Computed values

NbAl3 [I4/mmm, no. 139], F_i, p(HF) = p(H2) = 1 bar, assuming no compound formation; PBEsol on rescaled r2SCAN geometries (remark: not checked against measurements); log₁₀ solubility of F (F/host atomic ratio) at 100 °C -34.2; log₁₀ solubility of F (F/host atomic ratio) at 400 °C -20.9; log₁₀ solubility of F (F/host atomic ratio) at 800 °C -14.6